First-principles data

| compound | space group | method | result |
|---|---|---|---|
| Al2AgSe4 | I-4 | r2SCAN+rVV10 | plasma frequency ωp 1.22 eV; r.m.s. Fermi speed 1.69 ×10⁵ m/s; ρλ 63.8 ×10⁻¹⁶ Ω m²; ħω_p,min 1.01 eV; plasma frequency along the direction where it is highest 1.32 eV; ρ × λ (best axis) 56.8 ×10⁻¹⁶ Ω m² |
| Pt2V3Nb3 | R32 | DFT (r2SCAN) | plasma frequency ωp 2.58 eV; r.m.s. Fermi speed 2.12 ×10⁵ m/s; ρλ 17.5 ×10⁻¹⁶ Ω m²; ħω_p,min 2.50 eV; plasma frequency along the direction where it is highest 2.61 eV; ρ × λ (best axis) 16.9 ×10⁻¹⁶ Ω m² |
| Sc2S3-type Yb2Se3 | - | r2SCAN+rVV10 | plasma frequency ωp 0.99 eV; r.m.s. Fermi speed 1.15 ×10⁵ m/s; ρλ 94.2 ×10⁻¹⁶ Ω m²; ħω_p,min 0.76 eV; plasma frequency along the direction where it is highest 1.32 eV; ρ × λ (best axis) 76.1 ×10⁻¹⁶ Ω m² |
| GaAgCu2 | Pmmn | DFT (r2SCAN) | plasma frequency ωp 7.71 eV; r.m.s. Fermi speed 10.2 ×10⁵ m/s; ρλ 8.81 ×10⁻¹⁶ Ω m²; ħω_p,min 6.80 eV; plasma frequency along the direction where it is highest 8.75 eV; ρ × λ (best axis) 7.32 ×10⁻¹⁶ Ω m² |
| Ba4SbOTe | Cmcm | r2SCAN+rVV10 | plasma frequency ωp 2.02 eV; r.m.s. Fermi speed 2.81 ×10⁵ m/s; ρλ 36.2 ×10⁻¹⁶ Ω m²; ħω_p,min 1.42 eV; plasma frequency along the direction where it is highest 2.34 eV; ρ × λ (best axis) 28.7 ×10⁻¹⁶ Ω m² |
| Al4Sr5 | C2/m | DFT (r2SCAN) | plasma frequency ωp 2.04 eV; r.m.s. Fermi speed 2.90 ×10⁵ m/s; ρλ 36.8 ×10⁻¹⁶ Ω m²; ħω_p,min 1.67 eV; plasma frequency along the direction where it is highest 2.51 eV; ρ × λ (best axis) 25.0 ×10⁻¹⁶ Ω m² |
| In2Pt9Ta | P4/mmm | DFT (r2SCAN) | plasma frequency ωp 2.78 eV; r.m.s. Fermi speed 3.53 ×10⁵ m/s; ρλ 24.8 ×10⁻¹⁶ Ω m²; ħω_p,min 2.74 eV; plasma frequency along the direction where it is highest 2.81 eV; ρ × λ (best axis) 24.2 ×10⁻¹⁶ Ω m² |
| CuSeS | P213 | DFT (r2SCAN) | plasma frequency ωp 3.95 eV; r.m.s. Fermi speed 4.41 ×10⁵ m/s; ρλ 14.3 ×10⁻¹⁶ Ω m² |
| La2FeZnN | P4/mmm | DFT (r2SCAN) | plasma frequency ωp 2.86 eV; r.m.s. Fermi speed 4.35 ×10⁵ m/s; ρλ 28.4 ×10⁻¹⁶ Ω m²; ħω_p,min 2.79 eV; plasma frequency along the direction where it is highest 2.90 eV; ρ × λ (best axis) 27.1 ×10⁻¹⁶ Ω m² |
| Sn9Ag2Ba3 | Immm | DFT (r2SCAN) | plasma frequency ωp 3.40 eV; r.m.s. Fermi speed 7.34 ×10⁵ m/s; ρλ 34.5 ×10⁻¹⁶ Ω m²; ħω_p,min 2.55 eV; plasma frequency along the direction where it is highest 4.53 eV; ρ × λ (best axis) 22.2 ×10⁻¹⁶ Ω m² |
| RuMg2La4Sr2O12 | I4/mmm | DFT (r2SCAN) | plasma frequency ωp 1.51 eV; r.m.s. Fermi speed 4.41 ×10⁵ m/s; ρλ 98.7 ×10⁻¹⁶ Ω m²; ħω_p,min 0.01 eV; plasma frequency along the direction where it is highest 1.85 eV; ρ × λ (best axis) 65.8 ×10⁻¹⁶ Ω m² |
| Au2MgSr2 | P4/mbm | DFT (r2SCAN) | plasma frequency ωp 4.30 eV; r.m.s. Fermi speed 6.16 ×10⁵ m/s; ρλ 17.7 ×10⁻¹⁶ Ω m²; ħω_p,min 3.64 eV; plasma frequency along the direction where it is highest 4.59 eV; ρ × λ (best axis) 16.1 ×10⁻¹⁶ Ω m² |
| Rh2NiSr2 | Cmce | DFT (r2SCAN) | plasma frequency ωp 3.18 eV; r.m.s. Fermi speed 4.20 ×10⁵ m/s; ρλ 23.6 ×10⁻¹⁶ Ω m²; ħω_p,min 0.36 eV; plasma frequency along the direction where it is highest 4.60 eV; ρ × λ (best axis) 13.4 ×10⁻¹⁶ Ω m² |
| PtZnSr2O6 | I4/m | DFT (r2SCAN) | plasma frequency ωp 1.56 eV; r.m.s. Fermi speed 1.69 ×10⁵ m/s; ρλ 37.8 ×10⁻¹⁶ Ω m²; ħω_p,min 1.56 eV; plasma frequency along the direction where it is highest 1.58 eV; ρ × λ (best axis) 36.7 ×10⁻¹⁶ Ω m² |
| Ca2Au3Al4Sn | P-4m2 | DFT (r2SCAN) | plasma frequency ωp 5.32 eV; r.m.s. Fermi speed 7.81 ×10⁵ m/s; ρλ 13.9 ×10⁻¹⁶ Ω m²; ħω_p,min 4.16 eV; plasma frequency along the direction where it is highest 5.81 eV; ρ × λ (best axis) 11.7 ×10⁻¹⁶ Ω m² |
| La6PdZn2 | P-62m | DFT (r2SCAN) | plasma frequency ωp 2.35 eV; r.m.s. Fermi speed 2.55 ×10⁵ m/s; ρλ 24.8 ×10⁻¹⁶ Ω m²; ħω_p,min 2.00 eV; plasma frequency along the direction where it is highest 2.94 eV; ρ × λ (best axis) 15.6 ×10⁻¹⁶ Ω m² |
| Al2Zn2Cu7 | Imm2 | DFT (r2SCAN) | plasma frequency ωp 6.48 eV; r.m.s. Fermi speed 9.09 ×10⁵ m/s; ρλ 11.2 ×10⁻¹⁶ Ω m²; ħω_p,min 5.25 eV; plasma frequency along the direction where it is highest 7.50 eV; ρ × λ (best axis) 8.74 ×10⁻¹⁶ Ω m² |
| PtNiBa2O6 | Fm-3m | r2SCAN+U | plasma frequency ωp 1.40 eV; r.m.s. Fermi speed 1.58 ×10⁵ m/s; ρλ 43.4 ×10⁻¹⁶ Ω m²; transport spin polarisation -100 % |
| AlZr2Si | P2_1/m | DFT (r2SCAN) | plasma frequency ωp 3.52 eV; r.m.s. Fermi speed 4.45 ×10⁵ m/s; ρλ 18.2 ×10⁻¹⁶ Ω m²; ħω_p,min 2.57 eV; plasma frequency along the direction where it is highest 4.65 eV; ρ × λ (best axis) 10.4 ×10⁻¹⁶ Ω m² |
| Mg2Pd5Pt4 | P-1 | DFT (r2SCAN) | plasma frequency ωp 2.89 eV; r.m.s. Fermi speed 2.20 ×10⁵ m/s; ρλ 15.0 ×10⁻¹⁶ Ω m²; ħω_p,min 2.59 eV; plasma frequency along the direction where it is highest 3.16 eV; ρ × λ (best axis) 12.4 ×10⁻¹⁶ Ω m² |
| Rh12Y2As7 | P-3 | DFT (r2SCAN) | plasma frequency ωp 2.20 eV; r.m.s. Fermi speed 2.12 ×10⁵ m/s; ρλ 25.0 ×10⁻¹⁶ Ω m²; ħω_p,min 1.86 eV; plasma frequency along the direction where it is highest 2.75 eV; ρ × λ (best axis) 16.8 ×10⁻¹⁶ Ω m² |
| KPbC2O6 | C2/c | DFT (r2SCAN) | plasma frequency ωp 2.36 eV; r.m.s. Fermi speed 3.59 ×10⁵ m/s; ρλ 33.3 ×10⁻¹⁶ Ω m²; ħω_p,min 0.15 eV; plasma frequency along the direction where it is highest 2.99 eV; ρ × λ (best axis) 21.0 ×10⁻¹⁶ Ω m² |
| Pt7ScCa2Si3 | I-4m2 | DFT (r2SCAN) | plasma frequency ωp 3.00 eV; r.m.s. Fermi speed 5.06 ×10⁵ m/s; ρλ 28.6 ×10⁻¹⁶ Ω m²; ħω_p,min 1.56 eV; plasma frequency along the direction where it is highest 3.51 eV; ρ × λ (best axis) 20.9 ×10⁻¹⁶ Ω m² |
| AlTiSc | P6_3/mmc | DFT (r2SCAN) | plasma frequency ωp 2.16 eV; r.m.s. Fermi speed 2.82 ×10⁵ m/s; ρλ 31.7 ×10⁻¹⁶ Ω m²; ħω_p,min 2.04 eV; plasma frequency along the direction where it is highest 2.36 eV; ρ × λ (best axis) 25.7 ×10⁻¹⁶ Ω m² |